First-principles data

1. Sr₂BiGaO₆ (I4/m, tetragonal): r2SCAN meta-GGA net magnetic moment μ 0.00 Bohr magnetons per atom
2. Cs2Sn2Se3 (I213): r²SCAN+rVV10 net magnetic moment μ 0.00 Bohr magnetons per atom
3. LiNpO₄ (P2₁/c, monoclinic): r²SCAN+rVV10 net magnetic moment μ 0.00 Bohr magnetons per atom
4. RuRh₅AsP₂ (Imm2, orthorhombic): r2SCAN meta-GGA net magnetic moment μ 0.00 Bohr magnetons per atom